First-principles data

Compound & Symmetry & Case & Functional & Remark & Result \\
\hline
SnAg$_2$CaSe$_4$ & I$\bar{4}$2m & - & mBJ & - & m$_h$* (harmonic average over directions) 0.637 m0 \\
CoFeMn$_3$Ge$_3$ & P6$_3$22 & - & r2SCAN & - & total magnetic moment per atom 1.61 Bohr magnetons per atom \\
KCdCrBr6 & P312 & +1% biaxial strain in the (0001) plane & PBEsol & - & largest single-site spin moment (m$_{max}$) 2.879 μB; strain-induced change in total energy 0.716 meV atom⁻¹; mean biaxial stress (tension positive) 0.367 GPa \\
CoVGe$_2$ & P4/nmm & - & SevenNet-0 (machine-learned potential) & doubtful: it relaxed to a cell whose proportions differ from the given one's by over 8% & elastic constant C$_{44}$ 27.27 GPa; Hill-averaged Poisson ratio 0.408; speed of sound (longitudinal, polycrystalline) 4.717 km s⁻¹; polycrystalline shear wave velocity 1.860 km s⁻¹; θ$_D$ from the mean sound velocity 261.5 K \\